Co diffusion along the Σ7 (0001) twist grain boundary in hcp Ru
functional: DFT-PBEsol
remark: the same calculation in r2SCAN missed its lab check
segregation energy from the energetically most favorable site in bulk ruthenium (negative if exothermic): -0.19 eV